Calculated properties

crystal; symmetry; system; theory; remark; result
ordered Hf0.5Zr0.5O2; No. 7; W on the Hf site next to interstitial O (W_Hf–O_i), polar orthorhombic phase, Hf and Zr in alternate (001) planes, charge -1, spin 1/2, about C1 symmetry, nucleus: Zr with 7 O at 2.05 to 2.28 Å, 3.48 Å from the atom with the most spin; PBEsol on HSE06 geometries; -; net spin on the atom (in its Voronoi cell) 0.017 electrons
cubic InP; No. 216; S on the P site next to a P-site vacancy (S_P–V_P), charge +1, spin 1/2, about C1 symmetry, nucleus: In with 3 P at 2.56 to 2.60 Å and 1 In at 3.22 Å, with the most spin; r²SCAN on HSE06 geometries; this charge is never the stable one; net spin on the atom (in its Voronoi cell) 0.264 electrons
gas-phase dissociative ionization e⁻ + SbPhCl2 → SbPhCl⁺ + Cl + 2 e⁻; -; -; CCSD(T)//ωB97X-D3(BJ); not checked against measurements; thermochemical threshold energy at 0 K 10.77 eV
amorphous phase of Al3O3N; -; one Ne atom; transition-state theory on r²SCAN+rVV10; "not checked against measurements; a learned potential made the glass; uncertain by an order of magnitude or more; a real film may be far more permeable; in some cells the top is approximate, as no saddle converged, or what the saddle joins is unconfirmed, or the barrier is only a lower bound for its path"; "log10 of the permeability in mol/(m s Pa) (dilute gas, 25 °C, median over 5 cells) -64.4; log10 of the permeability in mol/(m s Pa) (dilute gas, 200 °C, median over 5 cells) -45.8; log10 of the permeability in mol/(m s Pa) (dilute gas, 400 °C, median over 5 cells) -36.4"
amorphous InGaO_x (In/Ga = 1/1); -; "In atom (bonded to 5 O; 3.10 Å from the defect) at an O vacancy holding one H (charge -1; as H on metal; the missing O was bonded to 3 In and 1 Ga; nearest metals Ga at 1.9 Å, In at 2.4 Å, In at 2.6 Å, In at 2.7 Å and In at 3.1 Å)"; LAK on r²SCAN geometries; "such values missed their lab check, which had only other elements; a learned potential made the glass; it may ionize in a larger cell; metals trap two of the electrons, and in HSE06 such forms are almost never as stable as charge +1; includes a lasting rearrangement of the glass"; quadrupole coupling C_Q of ¹¹⁵In 285 MHz
monoclinic InGaZnO4; No. 10; W on the Ga site (W_Ga), Ga and Zn ordered in rows, charge +2, spin 1/2, about Cs symmetry, nucleus: In with 6 O at 2.15 to 2.32 Å, 3.73 Å from the atom with the most spin; PBEsol on HSE06 geometries; sensitive to the k-mesh; "quadrupole coupling eQVzz/h of ¹¹⁵In 217 MHz; net spin on the atom (in its Voronoi cell) 0.004 electrons"
alpha-quartz SiO2; No. 154; P on the Si site next to a H interstitial (P_Si–H_i), spin magnetic moments of 1 and 0 μB in charge states +1 and 0, respectively, metastable in charge state 0; r2SCAN; "it has rearranged away from the named sites; one charge is never the lowest (negative U); one vibration describes it poorly; such values missed their lab check"; "Huang Rhys factor (charge +1, from the geometry of charge 0) 21; effective phonon energy (charge +1, along the +1/0 configuration coordinate) 74 meV; Huang Rhys factor (charge 0, from the geometry of charge +1) 24; effective phonon energy (charge 0, along the +1/0 configuration coordinate) 78 meV; emission width at 0 K (electron capture at charge +1) 0.63 eV"
amorphous InZnO_x (In/Zn = 1/1); -; O atom (bonded to 1 In and 3 Zn at 1.90 to 2.14 Å), quenched structure 6, no defects; LAK on r²SCAN geometries; "such values missed their lab check; a learned potential made the glass"; quadrupole coupling C_Q of ¹⁷O -1.53 MHz
180° domain wall on the (11-20) plane in wurtzite Al0.667Lu0.333N; -; armchair inversion domain boundary, single random configuration of 240 sites; LDA on r²SCAN+rVV10 geometries; not checked against measurements; "wall energy 230 mJ/m²; mean barrier for the wall to move one step, held flat 158 mJ/m²"
cubic Mo3Al; No. 223; vacancy-mediated migration of Nb, substitutional on the Mo site, paired with a Mo vacancy, chemical potentials limited by the elemental phases or spontaneous vacancy formation, competing compounds neglected; PBEsol on r²SCAN geometries; "the same calculation in r2SCAN missed its lab check; an upper bound; diffusion in real samples may be far faster"; "activation energy of diffusion with equilibrium vacancies (Mo-rich) 6.79 eV; activation energy of diffusion with equilibrium vacancies (Al-rich) 6.48 eV"
B3-type GaN with cation-site occupancies of 16.7% Be and 16.7% Ti; -; fully relaxed, single Ga32Be8Ti8N48 SQS; LDA; not checked against measurements; lattice constant a 4.388 Å
the reaction Mo(PF3)6(g) + 18 CH3CH(CH3)OH(g) → Mo(s) + 18 CH3C(CH3)O(g) + 6 PH3(g) + 18 HF(g); -; -; r²SCAN+rVV10//rev-vdW-DF2; this method missed its lab check, putting depositions too far uphill; reaction free energy with each gas at 1 bar (400 °C) -0.77 eV
gas-phase NbI5 + Al(C2H5)3 ligand-exchange product complex before dissociation into Nb(C2H5)I4 and Al(C2H5)2I; -; 2S+1 = 1; ωB97X-D3(BJ); -; "entropy at 298 K and 1 bar relative to the separated reactants -205.7 J/(mol K); I-Al distance (additional bond between the two reactants) 2.65 Å; I-Al Mayer bond order (additional bond between the two reactants) 0.59; total Hirshfeld charge on the first reactant's atoms 0.15 e"
amorphous GaZnO_x (Ga/Zn = 1/5); -; "Zn atom (bonded to 4 O; 3.26 Å from the defect) at interstitial H (charge -1; as a hydroxyl; nearest metals Ga at 2.4 Å, Zn at 2.4 Å, Zn at 2.8 Å, Zn at 3.0 Å and Zn at 3.1 Å)"; LAK on r²SCAN geometries; "such values missed their lab check; a learned potential made the glass; metals trap two of the electrons, and in HSE06 such forms are almost never as stable as charge +1; includes a lasting rearrangement of the glass"; quadrupole coupling C_Q of ⁶⁷Zn 20.9 MHz
polar orthorhombic HfO2 (space group 29) with cation-site Al at 12.5% and compensating O vacancies on 3.12% of the O sublattice; -; epitaxially strained to the (111) plane of the polar phase at 0% biaxial strain, in its own lowest-energy orientation, single Hf28Al4O62 SQS; r²SCAN+rVV10; "not checked against measurements; a more distorted form of the stress-free polar phase is lower"; energy relative to the polar Pca21 film 0.0 meV per formula unit
amorphous GaZnO_x (Ga/Zn = 2/1); -; "O atom (bonded to 2 Ga and 1 Zn; to 3 Ga and 1 Zn without the defect; 2.04 Å from the defect) at an O vacancy (charge +2; the missing O was bonded to 2 Ga and 1 Zn; nearest metals Zn at 1.7 Å, Ga at 2.2 Å, Ga at 2.6 Å, Ga at 3.1 Å and Zn at 3.1 Å)"; LAK on r²SCAN geometries; "such values missed their lab check; a learned potential made the glass; includes a lasting rearrangement of the glass; the sign means little, as η is near 1"; quadrupole coupling C_Q of ¹⁷O 3.55 MHz
4H-SiC; -; Al on the Si site next to a C-site vacancy (Al_Si–V_C), lowest-energy configuration for each charge state; r2SCAN; not checked against measurements; "relaxation volume (charge 0) 1.6 Å³; slope of the formation energy with tensile biaxial strain in the (001) plane (charge 0) 53 meV/%; slope of the formation energy with tensile strain under uniaxial stress along [100] (charge 0, minimum over orientations) 14 meV/%; slope of the formation energy with tensile strain under uniaxial stress along [100] (charge 0, maximum over orientations) 36 meV/%"
cubic Ni; No. 225; isolated 3 nm thick (111) slab, conduction along [10-1] at 300 K, 15 atomic planes thick; PBEsol; not checked against measurements; "ballistic conductance per width (Fermi level shifted by -0.2 eV) 61.5 G₀/nm; ballistic conductance per width (Fermi level shifted by -0.1 eV) 61.5 G₀/nm; ballistic conductance per width (Fermi level shifted by +0.1 eV) 64.5 G₀/nm; ballistic conductance per width (Fermi level shifted by +0.2 eV) 57.8 G₀/nm"
Al(C2H5)Br2* → AlBr2* + C2H5* on D0₂₃ ZrAl3(110) (Al-terminated); -; -; r²SCAN+rVV10//rev-vdW-DF2; this method puts whole depositions too far uphill; reaction energy (each species adsorbed separately) 0.29 eV
free-standing wz-ZnO(10-10) (bulk space group P6_3mc, thickness of 6 cation layers); -; unterminated 2×1 slab cell, 34 Å², 1 Be replacing Zn, dopants in the middle of the slab; r²SCAN+rVV10; not checked against measurements; "mean effective coordination number of Be 4.0; mean bond length of Be 1.694 Å; mean Bader charge of Be 1.75 e; mean change in the bond vectors far from the dopants 0.03 Å"
hydroxylated α-Al2O3(0001), with 15.3 bridging OH per nm²; -; "C atom (in C10H24N3W; bonded to 3 H and N; one of 2 alike) of the adsorbed product of the step O-H* + W(NtBu)2(NMe2)2 → O-W(NtBu)2(NMe2)* + HNMe2, coverage 0.73 per nm²"; r²SCAN+rVV10; the product may have lower forms; "shortest bond length C-H 1.09 Å; longest bond length C-H 1.11 Å; bond length C-N 1.44 Å; height above the adsorbate-free surface's top heavy atom 3.0 Å"
hexagonal Ti5Si3; No. 193; Rh on the Ti site (Rh_Ti), lowest-energy inequivalent site, rich limits bounded by the elemental phases or spontaneous vacancy formation, competing compounds not considered; RPBE on r²SCAN geometries; not checked against measurements; "solution energy (Ti-rich, Rh from bulk Rh) 0.01 eV; solution energy (Si-rich, Rh from bulk Rh) -1.19 eV"
β-Si3N4; P63/m; Ti on Si's site next to interstitial H, net spin 0 μB at charge -1 and 1 μB at charge -2; DD-r²SCAN; such values missed their lab check; "relaxation energy (charge -1, from the geometry of charge -2) 0.81 eV; Huang Rhys factor (charge -1, from the geometry of charge -2) 11; effective phonon energy (charge -1, along the -1/-2 configuration coordinate) 63 meV; relaxation energy (charge -2, from the geometry of charge -1) 0.81 eV; Huang Rhys factor (charge -2, from the geometry of charge -1) 12; effective phonon energy (charge -2, along the -1/-2 configuration coordinate) 61 meV"
amorphous SiO2 (OH/Si = 1/6, modeled as Si36O75H6); -; reaction Si-O + HBr → Si-Br + H-O of one molecule with one Si-O bond, attack at the Si of one SiO4 unit, 1.61 Å bond picked for low final-state energy, leaving O shared by 2 Si with a bridging angle of 141°; PBE0-D3(BJ) on r²SCAN+rVV10 geometries; "not checked against measurements; the glass is a bond-switching model"; energy of the molecule beside the bond before it reacts (relative to the free gas and the empty glass) -0.17 eV